First-principles data

| crystal | space group | functional | ΔEf [eV/atom] |
|---|---|---|---|
| CuBe3 | P63/mmc | GGA-PBE | -0.06 |
| VOBr | I4/m, #87 | GGA-PBE | -1.58 |
| Ca3Co2Ni7 | R-3m | r²SCAN | -0.07 |
| IrScFeO₆ | P312, #149 | r²SCAN+U | -1.87 |